With r²SCAN, we obtain for Au5Al3 in Cmmm an average volume per atom of 16.4 Å3/atom.
Calculations on Nb4Mo intermetallic in I4/m with r²SCAN yield a lattice constant a of 7.337 Å, a cell length c of 3.245 Å, a mass density of 8.889 g/cm³ and a mean NN distance of 2.787 Å.
Calculations on Ta3Cr2 intermetallic in I4/mmm (at the lattice parameters of V3Cr2) with r²SCAN yield a mean NN distance of 2.482 Å and an average distance from the Ta site to its first coordination shell of 2.670 Å.
With HSE06, we obtain for FeCo2Pb intermetallic in Fm-3m (at the lattice parameters of FeCo2Ga) a net magnetization of 1.50 μ_B/atom.
With MS0, we obtain for WZrSiGe3 in C2 a calculated band gap of 0.00 eV.
Calculations on MgCo2AsP in I4mm with PBEsol yield a DOS near EF (about ±0.2 eV) of 0.629 states/eV per atom.
With PBEsol, we obtain for Ti3Sn intermetallic in Pm-3m (+3.38% shear, axes [110] and [001]) (remark: doubtful) an average Fermi velocity of 1.907 10⁵ m/s.
Calculations on TiNb3SSe7 in Pm with rev-vdW-DF2 (remark: doubtful: a missing or small moment may come from starting with too little spin, or none) yield a DOS near EF (about ±0.4 eV) of 0.681 states/eV per atom, a spin polarization near EF of 5.71 % and a maximum atom-resolved spin moment of 0.309 Bohr magnetons.
With PET-OMAD-S (machine-learned potential), we obtain for TiIrSi (titanium iridium silicide) in Pnma (-0.5% [001] uniaxial strain) a strain energy per atom of 0.315 meV atom⁻¹ and a σ (uniaxial, tension positive) of -1.377 GPa.
With LDA, we obtain for Ni2ZnSi2 in C2/m an E_f of -0.32 eV per atom.
With HSE06, we obtain for Li7Mg5Ni4Ag2 intermetallic in Cm (+1% (001) biaxial strain) a DOS near EF (about ±0.4 eV) of 0.318 states/eV per atom.
Calculations on LuAgSe2 (lutetium silver selenide) in P-42_1m with PBEsol yield an electron band mass of 0.38 m0.
Calculations on Na2SiMoN4 in I-4 (+1.5% (001) biaxial strain) with r²SCAN yield an average volume per atom of 13.7 Å3/atom.
Calculations on CdSiN2 in I-42d with HSE06 yield an average volume per atom of 11.8 Å3/atom.
Calculations on CaGe2S3 in P-3m1 with HISS yield an electron band mass of 0.27 m0.
With PBEsol, we obtain for Ca4Mn3Zn in Pmm2 (at 3 GPa) a DOS near EF (about ±0.2 eV) of 0.914 states/eV per atom, a spin polarization near EF of -46.80 % and a maximum atom-resolved spin moment of 3.402 Bohr magnetons.
With rev-vdW-DF2, we obtain for CsLuCl2Br2 in R3m (2 GPa) (remark: doubtful) an electron band mass of 1.67 m0.
With MACE-MPA-0 (machine-learned potential), we obtain for AlGa2NAs2 in Imm2 (remark: doubtful: it relaxed to a cell whose proportions differ from the given one's by over 8%) a bulk modulus K of 83 GPa.
Calculations on chalcopyrite CdSnP2 (+1.5% (001) biaxial strain) with HSE06 yield a strain along the (001) plane normal of -1.706 %.
With HSE06, we obtain for ordered Hf0.8Zr0.2Se1.6Te0.4 in P3m1 (8 GPa) a calculated band gap of 0.00 eV.
Calculations on Rb2N2F in C2/m (at the lattice parameters of K2N2F) with AM05 yield a DOS near EF (about ±0.2 eV) of 0.423 states/eV per atom.
With SCAN, we obtain for Sc4PdNi3 intermetallic in R-3m a DOS near EF (about ±0.2 eV) of 0.654 states/eV per atom.
With WC, we obtain for Zr3NbAl2C2 (zirconium niobium aluminum carbide) in P-3m1 (0% unlike-species pairs, P-3m1 ordering) (remark: doubtful: it includes the strain energy of another functional's geometry) a configurational energy (P3m1 ordering taken as zero) of 9.870 meV atom⁻¹.
Calculations on ordered PbS0.5Se0.5 in R3m with LDA yield an E_f of -0.52 eV per atom.
Calculations on WOBrCl3 in P1 with r2SCAN+rVV10 yield a calculated band gap of 1.69 eV.
Calculations on Hf2TaSe6 in C2/m with rev-vdW-DF2 yield an E_f of -1.13 eV per atom.
Calculations on Sc2PdCu intermetallic in P4/mmm with rSCAN yield a DOS near EF (about ±0.2 eV) of 0.637 states/eV per atom and an average Fermi velocity of 5.491 10⁵ m/s.
With PET-OMat-S (machine-learned potential), we obtain for Mg4NiPd2Ag intermetallic in R-3m a softest optical mode frequency at q = 0 (negative if unstable) of 76.60 cm^-1.
Calculations on In2PbFeCl6 in R-3 (-2.4% uniaxial strain along [11-20], other dimensions held) with PBEsol yield a spin polarization near EF of -100 %, a maximum atom-resolved spin moment of 3.399 Bohr magnetons, a strain energy per atom of 2.306 meV atom⁻¹ and a σ (uniaxial, tension positive) of -1.019 GPa.
With TM, we obtain for Ir3SiO8 in Immm (at the lattice parameters of Ir3RuO8) a DOS near EF (about ±0.4 eV) of 0.437 states/eV per atom.
Calculations on A15 Zr3Au (-3% (110) biaxial strain) with PBEsol yield a DOS near EF (about ±0.2 eV) of 1.046 states/eV per atom, a strain energy per atom of 24.99 meV atom⁻¹ and a mean in-plane normal stress in the tension-positive convention of -7.103 GPa.
With LDA, we obtain for CuSnZn2O4 in Imm2 (at 8 GPa) an average volume per atom of 11.0 Å3/atom.